Calculated properties

crystal & space group & functional & remark & result \\
\hline
LiCoGa2 & Fm-3m & r²SCAN & the magnetic order is undecided & maximum magnetic moment on an individual atom 0.50 μB; magnetisation μ_0M 0.00 T; absolute spin polarisation at the Fermi level 0.0 %; lowest energy among non-FM spin configurations, referenced to FM -3 meV per magnetic atom \\
Zr3Ni16Ru4P6 & Cm & GGA-PBEsol & - & ρ_calc 8.50 g/cm³; density of states at the Fermi level 0.49 per eV per atom \\